First-principles data

We ran DFT (LDA) on GeSc2Se2Te2(010) surface in Imm2 (8.6 Å thick film) (remark: doubtful: it includes the strain energy of another functional's geometry) and found that its E_surf is 0.44 J m-2.

We ran DFT (LDA) on ScH2Cl(11-20) surface in P6/mmm (3.6 Å thick film) and found that its calculated band gap is 2.05 eV.